DFT results

CuAuO<sub>2</sub> (R-3m) | DFT (PBEsol) | DOS near E<sub>F</sub> (about ±0.2 eV) 0.467 states/eV per atom | ⟨v<sub>F</sub>⟩ 3.423 10⁵ m/s
LaTiNO2 (Pmma), on the lattice of LaZrNO2 | DFT (r2SCAN) | computed band gap 1.29 eV